Calculations on ordered Mg₀.₅Hg₀.₅I₂ in P4̄m2 (biaxial ε_∥ = +1.5%, (001) plane) with CHGNet 0.3.0+D3(BJ) (machine-learned potential) yield a volume per atom of 39.2 Å³ per atom. Calculations on Sb in Cmmm with PBE (remark: doubtful: it includes the strain energy of another functional's geometry) yield a structural energy difference relative to the Pm3̄m form of -16.63 meV per atom. Calculations on TiPt7Si5Ge3 in Pm (+2.25% uniaxial strain along [100]) with LDA yield a volume per atom of 15.4 Å³ per atom. With SevenNet-l3i5+D3(BJ) (machine-learned potential), we obtain for In₂NP in Pmc2₁ (under uniaxial strain of +2% in the [100] direction) a volume per atom of 20.1 Å³ per atom. With PBEsol, we obtain for rock-salt indium nitride in Fm3̄m (biaxial ε_∥ = +0.8%, (001) plane) (remark: doubtful) a near-Fermi-level density of states (DOS, window half-width ≈ 0.2 eV) of 0.010 states/eV per atom. With PET-MAD-S 1.6 (machine-learned potential), we obtain for SnSi₂Ge₃ in P3m1 a VRH shear modulus G of 36.88 GPa, a Young's modulus E in the Hill approximation of 93.41 GPa, a second-order elastic constant C11 of 119.0 GPa, a second-order elastic constant C12 of 42.04 GPa, a second-order elastic constant C13 of 35.39 GPa and a second-order elastic constant C33 of 136.9 GPa. Calculations on MgZnO2 in R-3m with MACE-MPA-0+D3(BJ) (machine-learned potential) yield a relative energy E_rel (reference: P3̄m1 ordering) of -2.487 meV per atom. With PBEsol, we obtain for CoFe₈Mn₃ in R32 a lattice parameter a of 4.219 Å, a c of 23.15 Å, a D_calc of 9.359 g/cc, an average distance from each atom to its closest neighbor of 2.381 Å, a d_min(Co–first shell) of 2.387 Å and a first-shell Co bond distance (max.) of 2.436 Å. Calculations on HfGeSi₂O₈ in Pmmm (under uniaxial strain of +3.6% in the [100] direction, other dimensions fixed) with PET-OMAD-S (machine-learned potential) yield a strain energy per atom of 18.52 meV per atom and a uniaxial stress (+ tensile, − compressive) of 16.73 GPa. Calculations on SnTi₂BaO₆ in P4/mmm with PW91 (remark: doubtful: it includes the strain energy of another functional's geometry) yield an E_form of -2.65 eV atom⁻¹. With PBEsol, we obtain for Li₄AsH in I4₁/a (under uniaxial strain of -2.25% in the [001] direction) a calculated electronic band gap of 0.86 eV. With rev-vdW-DF2, we obtain for ordered WSe₀.₇₅Te₁.₂₅ in P3m1 (biaxial ε_∥ = -0.8%, (0001) plane) a volume per atom of 23.2 Å³ per atom.